First-principles data

Calculations on the (110) facet of RuNiAl2 intermetallic (No. 123) (10.5 Å thick layer) with GGA-PBEsol yield a work function of 4.89 eV. With GGA-PBEsol, we obtain for the (110) facet of CoCuAl intermetallic (No. 216) (3.9 Å thick layer) a work function of 4.37 eV. With revPBE, we obtain for the (10-10) facet of NaHg2 intermetallic (No. 191) (17.9 Å thick layer) a work function of 2.91 eV. With GGA-PBEsol, we obtain for the (0001) facet of tantalum silicide (TaSi) (No. 194) (19.7 Å thick layer) a work function of 4.76 eV. Calculations on a Pt2Mo-type Ni2V(010) slab (No. 71) (8.9 Å thick layer) with GGA-PBE yield a work function of 4.51 eV. With r²SCAN, we obtain for a slab cut parallel to the (11-20) plane of titanium tantalum carbide (TiTaC) (thickness of about 9 Å, with substitution of the outermost Ta by Al) a work function of 3.79 eV. Calculations on the (100) facet of manganese cobalt boride (MnCoB2) (No. 31) (7.6 Å thick layer) with GGA-PBE yield a work function of 4.95 eV. Calculations on a slab cut parallel to the (100) plane of tin(IV) oxide (SnO2) (thickness of about 12 Å, with substitution of the outermost O by Se) with HSE06 (remark: doubtful: this k-mesh is coarse for a metal) yield a work function of 4.85 eV. Calculations on a TiGeSb(100) slab (No. 129) (3.7 Å thick layer) with GGA-PBE yield a work function of 4.45 eV. Calculations on a L10 CuAu(110) slab (4.0 Å thick layer) with GGA-PBEsol yield a work function of 5.22 eV. Calculations on a (110) film of PtNi2 (about 8 Å thick ({100} on the underlying cubic axes)) with GGA-PBEsol yield a work function of 5.29 eV. With HSE06, we obtain for a slab cut parallel to the (10-10) plane of niobium(III) nitride (NbN) (thickness of about 8 Å, with substitution of the outermost Nb by Ta) (remark: doubtful: this k-mesh is coarse for a metal) a work function of 3.92 eV. Calculations on the (010) surface of ZrTiSi4 (P21/m) (7.3 Å film) with optB88-vdW yield a work function of 4.31 eV. With GGA-PBEsol, we obtain for a slab cut parallel to the (100) plane of tantalum trialuminide (TaAl3) (thickness of about 8 Å, with substitution of the outermost Al by Cu) a work function of 4.05 eV. With r²SCAN, we obtain for an AuCd-type IrMo(001) slab (9.6 Å thick layer) a work function of 5.06 eV. Calculations on the (100) surface of IrPdSi2 (Pmn21) (7.0 Å film) with GGA-PBEsol yield a work function of 4.80 eV. With PW91, we obtain for a neutral Bi vacancy (site 2 of 2) in a sheet of Bi2InSbTe6 (20-atom cell) (remark: doubtful) a work function of 5.32 eV. Calculations on the (100) facet of niobium diarsenide (NbAs2) (No. 12) (4.1 Å thick layer) with LDA yield a work function of 5.22 eV. Calculations on the (110) surface of Ta2VC3 (I4/mmm) (8.7 Å film) with GGA-PBE yield a work function of 3.70 eV. With optB88-vdW, we obtain for an isolated sheet of NbSSe (No. 164) (4L) a work function of 5.86 eV. Calculations on the neutral v_Mo defect in a sheet of molybdenum(IV) telluride (MoTe2) (cell size N_atoms = 36) with GGA-PBE yield a work function of 4.52 eV. With LDA, we obtain for the (001) facet of osbornite (titanium(III) nitride) (8.3 Å thick layer) a work function of 3.08 eV. Experimentally, TiN (Fm-3m) has a work function of 4.7 eV. With GGA-PBE, we obtain for an AuCoC2Se2(010) slab (No. 7) (16.9 Å thick layer) (remark: doubtful) a work function of 4.86 eV. With rev-vdW-DF2, we obtain for an isolated sheet of CdI2-type iron dibromide (2L) a work function of 5.42 eV. Calculations on a zeta′-GaAg2(10-10) slab (13.6 Å thick layer) with GGA-PBE yield a work function of 4.40 eV. Calculations on an α-hafnium metal(10-10) slab (8.2 Å thick layer) with r²SCAN yield a work function of 3.85 eV. When Hf (P63/mmc) is measured, the work function is 3.53 eV (Richardson plot, bulk metal, thermionic emission). Calculations on the (100) facet of MnFe5 intermetallic (No. 10) (7.2 Å thick layer) with r²SCAN (remark: doubtful) yield a work function of 3.71 eV. With LDA, we obtain for an isolated sheet of TiSSe (No. 156) (1 monolayer) (remark: doubtful) a work function of 5.72 eV. With GGA-PBEsol, we obtain for a slab cut parallel to the (110) plane of elemental tantalum (Ta) (approximately 14 Å thick) a work function of 4.83 eV. Calculations on the (11-20) surface of hcp Fe (P63/mmc) (3.6 Å film) with PW91 (remark: doubtful) yield a work function of 4.55 eV. In the lab, Fe (Im-3m) shows a work function of 4.81 eV. With GGA-PBEsol, we obtain for a slab cut parallel to the (10-10) plane of YAuSn intermetallic (approximately 8 Å thick) a work function of 4.57 eV. Calculations on the (100) surface of InAl2AsSb2 (I-4m2) (6.4 Å film) with LDA yield a work function of 4.89 eV.